Computed values

Co guest atoms at the symmetric (101̄3)[12̄10] tilt boundary of hcp Ru, segregant areal density 1.5 nm^-2 by r²SCAN (remark: this method missed its lab check) → segregation energy at the most favorable segregation site, referenced to the lowest-energy bulk Ru site (negative means segregation is favorable) -0.36 eV